Simulation summary

crystal  space group  system  method  remark  result
tetragonal TiAlN (titanium aluminum nitride)  I-4m2, No. 119  neutral titanium on the aluminum site (Ti_Al), 30-atom simulation cell  HSEsol  doubtful: the average over energy may be far from the value at the Fermi level itself, and can even change the other way  density of electronic states g(E) within roughly 0.4 eV on either side of the Fermi level 0.348 states/eV per atom
orthorhombic HfZrS (hafnium zirconium sulfide)  Imm2, No. 44  -  SCAN+rVV10  doubtful: the average over energy may be far from the value at the Fermi level itself, and can even change the other way  density of electronic states g(E) within roughly 0.4 eV on either side of the Fermi level 0.462 states/eV per atom
monoclinic In6GaSn2 intermetallic  C2/m, No. 12  -  DFT-PBEsol  -  density of electronic states g(E) within roughly 0.4 eV on either side of the Fermi level 0.458 states/eV per atom
hexagonal MnFe6Ge6 (manganese iron germanide)  P6/mmm, No. 191  gallium incorporated on the germanium sublattice (Ga_Ge) (site 1 of 3), Ga doping level: 5.56%  v2-sregTM  -  density of electronic states g(E) within roughly 0.4 eV on either side of the Fermi level 0.609 states/eV per atom; spin polarization near E_F -30.80 %; cell spin magnetic moment 44 μ_B; largest atomic spin magnetic moment 3.634 μ_B
tetragonal SrRhAl4Si2 (strontium rhodium aluminum silicide)  P4/mmm, No. 123  thallium incorporated on the aluminum sublattice (Tl_Al), 1 out of 16  r2SCAN+SOC  -  density of electronic states g(E) within roughly 0.4 eV on either side of the Fermi level 0.228 states/eV per atom
HfNi2Si2  I4/mmm  -  DFT-r2SCAN  -  density of electronic states g(E) within roughly 0.4 eV on either side of the Fermi level 0.536 states/eV per atom
tetragonal MgInAl intermetallic  I4mm, No. 107  neutral aluminum on the magnesium site (Al_Mg), 27-atom simulation cell  DFT-r2SCAN  -  density of electronic states g(E) within roughly 0.4 eV on either side of the Fermi level 0.432 states/eV per atom
hexagonal Sr5Al6 intermetallic  P-6m2, No. 187  -  r2SCAN-L  -  density of electronic states g(E) within roughly 0.4 eV on either side of the Fermi level 0.601 states/eV per atom
In7Te  Fm-3m  neutral In-on-Te antisite, 32-atom cell  optPBE-vdW  -  density of electronic states g(E) within roughly 0.4 eV on either side of the Fermi level 0.450 states/eV per atom
tetragonal La2Sc2In2O (lanthanum scandium indium oxide)  I4/mmm, No. 139  germanium incorporated on the indium sublattice (Ge_In), 1 out of 10  r2SCAN+SOC  -  density of electronic states g(E) within roughly 0.4 eV on either side of the Fermi level 0.652 states/eV per atom
LiRuO3  Pnma  -  DFT-PBEsol  -  density of electronic states g(E) within roughly 0.4 eV on either side of the Fermi level 0.649 states/eV per atom; VRH shear modulus G 93.71 GPa; Hill Young's modulus E_H 231.4 GPa; Poisson's ratio from the Hill-averaged bulk and shear moduli 0.234; polycrystalline longitudinal sound velocity 6.975 km/s; S-wave velocity of the polycrystalline material 4.107 km/s
rhombohedral Hf2CoNiSi2 (hafnium cobalt nickel silicide)  R3m, No. 160  germanium incorporated on the silicon sublattice (Ge_Si) (next to 3 Co and 1 Ni), 1 out of 8  DFT-r2SCAN  -  density of electronic states g(E) within roughly 0.4 eV on either side of the Fermi level 0.746 states/eV per atom; spin polarization near E_F -33.82 %; cell spin magnetic moment 3.605 μ_B; largest atomic spin magnetic moment 0.764 μ_B
orthorhombic ZrCuGa intermetallic  Imm2, No. 44  neutral copper on the gallium site (Cu_Ga), 24-atom simulation cell  SOGGA  -  density of electronic states g(E) within roughly 0.4 eV on either side of the Fermi level 0.723 states/eV per atom
Co2FeSi  Fm-3m  W substituting for Si, 1 in 8  DFT-r2SCAN  -  density of electronic states g(E) within roughly 0.4 eV on either side of the Fermi level 0.480 states/eV per atom; spin polarization near E_F -17.63 %; cell spin magnetic moment 46.54 μ_B; largest atomic spin magnetic moment 3.079 μ_B
monoclinic Ti2CoCu3Al2 intermetallic  Pm, No. 6  neutral titanium on the aluminum site (Ti_Al) (5-fold site), 32-atom simulation cell  HISS  -  density of electronic states g(E) within roughly 0.4 eV on either side of the Fermi level 0.409 states/eV per atom
rhombohedral Co3Ni3Cu intermetallic  R3m, No. 160  palladium incorporated on the cobalt sublattice (Pd_Co) (next to 9 Co and 3 Ni), Pd doping level: 8.33%  DFT-r2SCAN  -  density of electronic states g(E) within roughly 0.4 eV on either side of the Fermi level 0.922 states/eV per atom; spin polarization near E_F -68.72 %; cell spin magnetic moment 28.88 μ_B; largest atomic spin magnetic moment 1.975 μ_B